Simulation summary

Hf6CNO in P312, #149, under uniaxial strain of -4.5% in the [1-100] direction, other dimensions fixed / DFT-HSE06 / average DOS within approximately ±0.2 eV of the Fermi level 0.468 states/eV per atom / strain-induced change in total energy 35.45 meV/atom / axial stress under uniaxial loading (tensile positive) -16.82 GPa
Sr2FeO2Cl2 in I4/mmm, #139 / r2SCAN-L / average DOS within approximately ±0.2 eV of the Fermi level 0.249 states/eV per atom / DOS spin polarization near E_F -71.36 % / maximum local spin moment 3.227 μ_B
intermetallic Ag2ZnSn in I-4m2, #119 / SOGGA11 / average DOS within approximately ±0.2 eV of the Fermi level 0.359 states/eV per atom / mean Fermi velocity ⟨v_F⟩ 9.998 10⁵ m/s
intermetallic ScLaAgCu in F-43m, #216 / DFT (LDA) / average DOS within approximately ±0.2 eV of the Fermi level 0.971 states/eV per atom
Mo2CP in P6_3/mmc, #194, with the lattice vectors of V2CP / LAK (remark: doubtful) / average DOS within approximately ±0.2 eV of the Fermi level 0.473 states/eV per atom
intermetallic Ag4NiAu in P4/mmm, #123, with the lattice vectors of Rh4NiAu / GAM / average DOS within approximately ±0.2 eV of the Fermi level 0.390 states/eV per atom
intermetallic TiRuRh2 in P4/mmm, #123, with the lattice vectors of TiRuNi2 / OFR2 / average DOS within approximately ±0.2 eV of the Fermi level 0.976 states/eV per atom / mean Fermi velocity ⟨v_F⟩ 4.254 10⁵ m/s
rock-salt LaO in Fm-3m, +1.5% biaxial strain in the (001) plane / DFT (LDA) / average DOS within approximately ±0.2 eV of the Fermi level 0.538 states/eV per atom / mean Fermi velocity ⟨v_F⟩ 6.622 10⁵ m/s / Drude plasma energy ħω_p averaged over directions 6.404 eV / in-plane Drude plasma frequency 6.366 eV / free-carrier plasma energy in the c direction 6.478 eV / ⟨ρλ⟩ (orientational average) 8.835 10⁻¹⁶ Ω m²
tetragonal BaNi2As2 in I4/mmm / optB86b-vdW / average DOS within approximately ±0.2 eV of the Fermi level 0.759 states/eV per atom
intermetallic VWRh6 in P4/mmm, #123 / r2SCAN+SOC / average DOS within approximately ±0.2 eV of the Fermi level 0.629 states/eV per atom
Y3CuAl3Sn2 in P-62m / MS2 / average DOS within approximately ±0.2 eV of the Fermi level 0.461 states/eV per atom
intermetallic TaPd6Sn in P4/mmm, #123 / BEEF-vdW / average DOS within approximately ±0.2 eV of the Fermi level 0.525 states/eV per atom